Computed values

## ordered CaHf0.5Zr0.5O3 (space group #146)
DFT (r2SCAN) results
formation energy: -3.63 eV/atom

## TiTaReAg (space group P4/nmm)
DFT (r2SCAN) results
volume: 16.5 Å³/atom

## Ga3HgPd2Rh2 (space group #123)
DFT (r2SCAN) results
volume: 14.8 Å³/atom

## TiPbCa2Si2O10 (space group #2)
DFT (r2SCAN) results
shear modulus: 66 GPa
Young's modulus: 169 GPa

## LiSnSi3P4 (space group C2/m)
r²SCAN+rVV10 results
volume: 20.7 Å³/atom

## Ga6InNi8Zr (space group #123)
r²SCAN+rVV10 results
bulk modulus: 171 GPa

## InO4N (space group #2)
rev-vdW-DF2 results
formation energy: -0.85 eV/atom

## Zn13K2S14 (space group #115)
DFT (r2SCAN) results
shear modulus: 32 GPa
Young's modulus: 81 GPa